First-principles data

Ni₂Cu₃Al₆ (P-3m1)
functional: r2SCAN meta-GGA
formation energy: -0.40 eV/atom

ThCr2Si2-type BaCo₂As₂ (I4/mmm), (103) slab, treated as non-magnetic
functional: r2SCAN meta-GGA
surface energy: 0.83 J/m2